With GGA-PBEsol, we obtain for W-site Re impurity at the edge dislocation (b = 1/2⟨111⟩) in tungsten (W) in #229 (b = 1/2⟨111⟩, line direction ⟨112⟩, slip plane (110), defect spacing of 7.7 Å along the line) (remark: the same calculation in r2SCAN missed its lab check) a segregation energy to the dislocation, sign chosen so that positive means attraction of 0.53 eV.
With r2SCAN+rVV10, we obtain for the band of the C-C stretch of CH3 bonded to C (mixed with the symmetric N-C stretch of CH2 bonded to C and N; the 2nd highest in wavenumber of 3 such; one mode per cell) at the reacting site after the step Si-H* + Hf(NEt2)4 → Si-Hf(NEt2)3* + HNEt2 on H–Si(100)(2×1) with one Si–H bond per dimer atom (A_cell = 1.2 nm²) (remark: the product may have lower forms) a vibrational frequency in the harmonic approximation of 1007 cm-1 and a harmonic wavenumber ν̃ of the deuterated analogue (D instead of H) of 834 cm-1.
With RPBE//rev-vdW-DF2, we obtain for the reaction CHCHCHCCHCH* + O* → CHCHCCHCCH* + OH* on Rh(100) a barrier height from the separately adsorbed reactants of 1.65 eV.
Calculations on the band of the Ge-O stretch of OH bonded to Ge (mixed with the Ge-O stretch of O bonded to Ge and Hf; the higher in wavenumber of 2 such; one mode per cell) at the reacting site after the step Ge-O-H* + Hf(NMe2)4 → Ge-O-Hf(NMe2)3* + HNMe2 (earlier: GeCl4 binds at O-H and loses Cl as HCl, then H2O replaces the grafted group's Cl with OH, releasing HCl (three times)) on SiO2(101) (α-cristobalite, 4.9 single silanols/nm²) (A_cell = 1.6 nm²) with rev-vdW-DF2 (remark: the product may have lower forms) yield a mean internuclear distance r of the bonds taking part in the stretch of 1.754 Å.
With one-shot HSE06 on r2SCAN+rVV10 orbitals and geometries, we obtain for a substrate-free ZrO2 film 6 cation layers thick, cut parallel to the (101) plane of the tetragonal P42/nmc crystal (indexed on a 3.6 × 3.6 × 5.2 Å cell, clean surfaces, 1 Sn substituting for Zr per 45 Å² cell, dopants in the surface cation layer) (remark: not checked against measurements; the k-mesh can miss a band edge) an IE (dopant-side face) of 7.87 eV, an IE (face away from the dopants) of 7.88 eV, a depth of the conduction band minimum below the vacuum level of the face near the dopants of 2.92 eV, an electron affinity of the far surface of 2.94 eV and a calculated electronic band gap (counting any surface states) of 4.95 eV.
With harmonic transition-state theory on rev-vdW-DF2, we obtain for the elementary step HCOOH(ad) → COOH(ad) + H(ad) on acac-modified Ir(111) (ligand density 3.1 nm⁻²) (1.61 nm² cell, acac: acetylacetonate) (remark: this method missed its lab check on clean surfaces' barriers; the layer has a lower arrangement that the search missed; counts from the reactant's rearranged layer; the top may be too high, as its layer is in a higher form than the reactant's; the search may have missed a lower arrangement of the layer; any barrier to entering the layer is left out) a base-10 logarithm of the reaction probability per incident gas molecule at 300 °C, if not blocked by the layer of -4.2.
Calculations on a Ga atom (with a share of the trapped electrons; neighbours O at 1.89, 1.95, 2.01 and 2.06 Å; nearest metal Ga at 2.48 Å; 1.63 Å from the defect) at an O vacancy with one H 2.9 Å away (charge -1; as H on metal; the missing O was bonded to 3 Ga; the metals nearest to the vacant site are Ga at 1.6 Å, Ga at 1.6 Å, Ga at 2.1 Å, Ga at 3.4 Å and Ga at 3.4 Å) in amorphous oxide of Ga and Zn in the atomic ratio 5:1 with r²SCAN (remark: not checked against measurements; a learned potential made the glass; metals trap two of the electrons; without the cell's charged background, about 0.2 eV higher per unit of positive charge; with the core hole its sign may differ) yield an initial-state Ga 1s core-level binding energy shift relative to the Ga average in the defect-free film of -0.26 eV and a Ga 1s BE shift (initial state only, same atom, defective minus pristine) of 0.01 eV.
With r²SCAN, we obtain for an In atom (bonded to 5 O; 3.28 Å from the defect) at an O vacancy (charge 0; the missing O was bonded to 5 Zn; nearest metals Zn at 1.7 Å, Zn at 1.8 Å, Zn at 2.0 Å, Zn at 2.1 Å and Zn at 2.5 Å) in amorphous oxide of In and Zn in the atomic ratio 1:2 (remark: not checked against measurements; a learned potential made the glass; it may ionize in a larger cell; with the core hole its sign may differ) an initial-state In 1s core-level binding energy shift relative to the In average in the defect-free film of 0.02 eV and an In 1s BE shift (initial state only, same atom, defective minus pristine) of 0.00 eV.
With r2SCAN+rVV10, we obtain for NH2/NH3-terminated GaN(0001) (3:1, one ligand on every top Ga) after HCl adsorption at 1.0 nm⁻² (A = 1.05 nm² per surface cell) (remark: a rebuilt layer, which a real surface needn't reach; the polar slab has an unscreened field) a mean QTAIM (Bader) atomic charge in the starting surface, surface N subsequently bonded to 1 added H of -1.67 e, a final-state mean Bader charge of surface nitrogen bonded to 1 added H of -1.49 e, an average initial length of the N–Ga back bonds left unbroken by the modification, for surface N atoms that bond to 1 added H of 1.944 Å and a ⟨d(N–Ga)⟩ of the intact back bonds after modification for surface N bonded to 1 of the added H atoms of 1.947 Å.
Calculations on the reaction CH3* + H* → CH4(g) (recombinative desorption) at two top atoms that face each other across a trough (Al-CH3 and As-H) on AlAs(110) slab, otherwise clean (lateral cell size 1.36 nm²) with HSE06-D3(BJ)//r2SCAN+rVV10 (remark: its k-points omit Γ, so the gap may be too wide) yield a post-reaction slab LUMO (vs. vacuum, any volatile product removed) of -3.80 eV.
Calculations on the removal of one surface atom as NbBr3(g) on bare Nb(110) following bromine adsorption, 3.3 × 10¹⁴ cm⁻² Br added (A = 0.92 nm² per surface cell) with RPBE//r2SCAN+rVV10 (remark: not checked against measurements; an upper bound) yield an E_removal (easiest site found, any ligands from the surface) of 7.33 eV.
Calculations on the La–vacancy complex (La_{Al}–V_{O}) in α-aluminum oxide in #167 (total magnetic moment 0 μB for q = +2 and 1 μB for q = +1, metastable configuration at q = +1) with DD-r2SCAN (remark: such barriers missed their lab check, and real ones can be far lower) yield a classical electron-capture energy barrier from the crossing of the configuration-coordinate curves, initial charge +2 of 2.11 eV, a Marcus-theory energy barrier to electron capture, initial charge +2 of 1.75 eV and a hole capture barrier from Marcus theory (initial charge state +1) of 2.44 eV.
Calculations on the oxidative attack of H2O2 on the Ge–Sn bond of the GeH2(OH)–SnH3 cluster model of GeSn in water (3 additional explicit water molecules, 1 M etchant, stepwise oxidation) with PBE0-D3(BJ)/SMD//B3LYP-D4 (remark: this method missed its lab check) yield an overall free-energy barrier ΔG‡ (25 °C, largest climb from the reactants or any earlier minimum) of 120.2 kJ/mol and a log10 of the Eyring rate constant per bond (s⁻¹) at 25 °C and 1 M etchant of -8.3.
Calculations on vacancy-mediated Cd diffusion in AlMo3 in #223 (Mo-site species + V_Mo pair, chemical-potential range cut off by elemental precipitation or spontaneous vacancies, stability against other compounds not imposed) with optB86b-vdW on r2SCAN geometries (remark: the same calculation in r2SCAN missed its lab check; an upper bound; diffusion in real samples may be far faster) yield an activation energy of diffusion with equilibrium vacancies, Mo-rich of 5.48 eV and an activation energy of diffusion with equilibrium vacancies, Al-rich of 5.17 eV.
Calculations on a 4-layer GaSe slab in the AbbA/BccB/CbbC/BccB stacking order (anion positions in capital letters, lowest atomic plane first) with rev-vdW-DF2 (remark: not checked against measurements) yield an energy of the valence band top measured from the vacuum level above of -5.450 eV and a CBM energy referenced to the top-surface vacuum level of -4.408 eV.
With rev-vdW-DF2, we obtain for the reaction Pt(CH3)3Cp(g) → Pt(s) + 9/2 C(s) + 7/2 CH4(g) (remark: this method missed its lab check, putting depositions too far uphill) an electronic energy of reaction of -4.91 eV, a Gibbs free energy change at 200 °C for gaseous reactants and products each at 1 bar of -6.23 eV, a Gibbs free energy change at 300 °C for gaseous reactants and products each at 1 bar of -6.48 eV and a Gibbs free energy change at 400 °C for gaseous reactants and products each at 1 bar of -6.71 eV.
Calculations on K at the Ge position in α-quartz germania in #152 with r²SCAN (remark: this charge state isn't settled) yield a distance between K and its nearest neighbor O in the -1 charge state of 2.53 Å, a K off-site displacement, q = -1 of 1.40 Å, a distance between K and its nearest neighbor O in the -3 charge state of 2.53 Å and a K off-site displacement, q = -3 of 0.30 Å.
With transition-state theory on PBEsol, we obtain for a single Mo adatom on graphene under 3% of biaxial tension (remark: the same calculation in r2SCAN+rVV10 missed its lab check on barriers; assumes that the spin changes freely along the path; functionals disagree on its spin; the prefactor is assumed, and may be tenfold off) a k_hop per path along the easiest direction (T = 25 °C) of 110 s⁻¹, a k_hop per path along the easiest direction (T = 100 °C) of 19000 s⁻¹, a k_hop per path along the easiest direction (T = 250 °C) of 8e+06 s⁻¹ and a k_hop per path along the easiest direction (T = 400 °C) of 2.4e+08 s⁻¹.
With optB88-vdW//rev-vdW-DF2, we obtain for Mo(N(CH3)2)4 adsorbed on the Mo(321) surface carrying 13.2 preadsorbed O atoms per nm² (lateral cell area: 1.67 nm²) (remark: the same calculation in rev-vdW-DF2 missed its lab check on clean surfaces; the layer has a lower arrangement that the search missed) a surface binding energy of the adsorbate, Eb (negative if bound) of -4.56 eV.
With r²SCAN, we obtain for an O atom (bonded to 2 Ga; to 3 Ga without the defect; 3.84 Å from the defect) at interstitial H (charge -1; as a hydroxyl; nearest metals Ga at 2.4 Å, Ga at 2.4 Å, Ga at 2.9 Å, Ga at 3.3 Å and Ga at 3.4 Å) in glassy Ga2O3 (remark: not checked against measurements; a learned potential made the glass; metals trap two of the electrons; includes a lasting rearrangement of the glass; without the cell's charged background, about 0.2 eV higher per unit of positive charge; with the core hole its sign may differ) an initial-state O 1s core-level binding energy shift relative to the O average in the defect-free film of -0.32 eV and an O 1s BE shift (initial state only, same atom, defective minus pristine) of -0.36 eV.
Calculations on an O vacancy with added 2 F near the interface of Al-doped HfO2/SiO2 on Si(001) (0.5 Å into the amorphous SiO2 from interface 2, the first interface of SiO2 with HfO2) with HSE (remark: one site in one model) yield a net spin moment of the cell at charge 0 of 0.00 Bohr magnetons.
With r2SCAN+rVV10, we obtain for a surface O atom (bonded to Zn, and to Ti of the adsorbate; 0.1 Å above the adsorbate-free surface's top heavy atom) beside the adsorbed product of the step O-H* + Ti(OiPr)4 → O-Ti(OiPr)3* + iPrOH on ZnO(10-10) (wurtzite), hydroxylated, with 3.0 terminal OH/nm², 3.0 bridging OH/nm² and 3.0 H2O/nm² (at a coverage of 0.75/nm²) (remark: the product may have lower forms) an O-Zn bond distance of 1.87 Å and an O–Ti bond length to the adsorbate of 1.71 Å.
With harmonic transition-state theory on rev-vdW-DF2, we obtain for the reaction Ru(chd)(CO)3* + O* → Ru(chd)(CO)2* + CO2* on Ru(10-15) precovered with 5.9 O per nm² (1.69 nm² cell, chd: 1,3-cyclohexadiene) (remark: this method missed its lab check on clean surfaces' barriers; a ligand is bound by another atom than usual; the layer rearranges into a higher form than its reference, and a lower one may exist; an adsorbed state may be short-lived; the barrier may be far too high, as the path may not begin at the reactant's lowest pose; the search may have missed a lower arrangement of the layer; may be too fast, as any rise to the separated fragments isn't counted) a log10 k_fwd (s⁻¹ per site, unit coverages) at 200 °C of -2.8, a log10 k_fwd (s⁻¹ per site, unit coverages) at 300 °C of 0.1 and a log10 k_fwd (s⁻¹ per site, unit coverages) at 400 °C of 2.0.
Calculations on Ru at the In position in bixbyite indium(III) oxide (indium site having 6 oxygen neighbours, mean distance 2.18 Å, excess of spin-up over spin-down worth 3 μB at charge +2 and 2 μB at charge +1) with HSE (remark: such energies were too low in their lab check) yield a classical (Franck-Condon) emission energy for radiative electron capture at charge +2 of 0.55 eV and a vertical optical transition energy for electron ionization at q = +1 of 1.98 eV.
With r²SCAN, we obtain for the N–vacancy complex (N_{i}–V_{Al}) in zirconium trialuminide (Al3Zr) in #139 (Al vacancy on 4c, D0_23-ordered compound) (remark: not checked against measurements) a relative formation energy of N (most stable site = 0) under extreme Al-rich conditions, at which a native defect forms at no energy cost of 1.94 eV, a relative formation energy of N (most stable site = 0) under extreme Zr-rich conditions, at which a native defect forms at no energy cost of 0.20 eV and a formation energy relative to the most stable N site, at the midpoint of the chemical potential range of 0.67 eV.
With PBEsol on r2SCAN geometries, we obtain for Pd at the Ti position in N2TaTi in #141 (chemically ordered alloy) (remark: not checked against measurements) a Pd impurity formation energy, referenced to bulk Pd and bulk Ti of 5.36 eV.
Calculations on an ordered monolayer of the thiol C6H5F9S (R-SH → RS* + H*, R = 1H,1H,2H,2H-perfluorohexyl, H* on a surface anion) on bare (10-10) surface of AlN (coverage 2.59 molecules nm⁻², 2 per surface cell) with r2SCAN+rVV10 on rev-vdW-DF2 geometries (remark: this kind of calculation missed its lab check; such changes were mostly too negative) yield a coating-induced vacuum level shift without band bending of 0.15 eV.
Calculations on the reaction chd* → cyclo[CH2CHCHCHCHCH]* + H* on Si/Ti-terminated Ti5Si3(0001) (chd: 1,3-cyclohexadiene) with rev-vdW-DF2 (remark: this method missed its lab check; the program warned about an electronic state) yield an intrinsic activation energy of the surface step, from the adsorbed reactant of 0.77 eV and an apparent activation energy relative to the gas-phase reactant of -1.80 eV.
Calculations on migration of the Ag interstitial in hafnon (hafnium silicate) (path: the lowest for long-range travel along one line, charge 0) with HSE (remark: not checked against measurements) yield a migration barrier Em of 0.08 eV.
With DD-RSH-CAM, we obtain for an Ag interstitial in luzonite-type AlAs4Ga3 (chemically ordered alloy) a distance between Ag and its nearest neighbor Al in the +1 charge state of 2.60 Å.
Calculations on a self-standing CeO2(111) film of 6 cationic layers derived from the bulk Fm-3m fluorite structure (1×2 cell, bare, 2 Gd on Ce sites and 1 O vacancy per 102 Å² cell, dopants in the outermost cation layer) with one-shot HSE06 on r2SCAN+rVV10 orbitals and geometries (remark: not checked against measurements) yield a solution energy (taking up bixbyite Gd2O3 and giving off fluorite CeO2) of 0.172 eV per Gd.
Calculations on the ligand transfer F* + BBr3 → Br* + BFBr2, which hands Br to a top Al atom (originally bonded to 6 F) on α-AlF3(01-12) at its sixfold-coordinated site (A = 1.92 nm² per surface cell) with rev-vdW-DF2//r2SCAN+rVV10 (remark: r2SCAN+rVV10 missed its lab check on barriers; a more strongly bound state lies off this path) yield an effective barrier including desorption, defined as the largest rise from any state to a later state of 0.80 eV.